DFT results

1. Si2N2O, Si knock-on, sinoite structure, c < b < a, PKA bonded to 3 N and 1 O, 200-atom cell, 0 K, recoil along [-0.25 0.69 1], 46° from the nearest bond direction, impact parameter 0.5 Å to the O atom 3.3 Å ahead: r2SCAN molecular dynamics peak displacement of the struck atom (35.7 eV recoil) 2.81 angstrom, peak displacement of the struck atom (42.8 eV recoil) 2.95 angstrom, peak displacement of the struck atom (46.9 eV recoil) 3.05 angstrom, peak displacement of the struck atom (51.4 eV recoil) 3.08 angstrom
2. MoS2, recoiling Mo atom, 2H polytype, bonded to 6 S, 150-atom cell at 0 K, at r2SCAN+rVV10's lattice, kicked about 3° off the line of one of its bonds, away from that neighbour, 42° from pointing at a bonded neighbour, 47° from the c axis, on a line that passes 1.3 Å from the S atom 3.8 Å ahead: r2SCAN molecular dynamics peak displacement of the struck atom (27.1 eV recoil) 4.60 angstrom, peak displacement of the struck atom (29.7 eV recoil) 4.68 angstrom